Computed values

formula, space group, functional, remark, B/G ratio, speed of sound (longitudinal) [km/s], transverse speed of sound [km/s], Debye-averaged speed of sound [km/s], Debye temperature (Θ_D) [K], minimum lattice thermal conductivity [W m-1 K-1]
monoclinic yttrium dicarbide, "C2/m, no. 12", r²SCAN, "metallic, and in good metals electrons carry most of the heat", 2.08, 6.46, 3.50, 3.90, 492, 1.3